First-principles data

| Formula | Symmetry | Case | Method | Result |
|---|---|---|---|---|
| Zr₂Ni₂Sn (100) | P4₂/mnm | slab thickness = 14.0 Å | DFT-HSE06 | computed band gap 0.0 eV |
| Ti₃Ir₂CuGaAl₂ | Amm2 | neutral Ti-on-Ir antisite, supercell size: 27 atoms | DFT-r2SCAN | mean outward shift of the defect site's first shell of neighbours 0.017 Å; largest shift of a host atom 0.082 Å |